r2SCAN+rVV10 run on (2×1) Si(100) with Cl on every dimer atom, one each, etch step Cl2(g) → Cl (held as an anion, near the surface but with no covalent bond to it) + Cl (on the site's own Si and its neighbour Si), with the surface's Si-Si parted (the first reaction of Cl2 near the Si-Si back bond of (*Si)2(*SiCl)SiCl), 1.18 nm² cell finished: Cl-Cl distance at the transition state (a bond that the reaction breaks) = 2.10 Å, lower bound on the transition state's imaginary frequency = 84 cm-1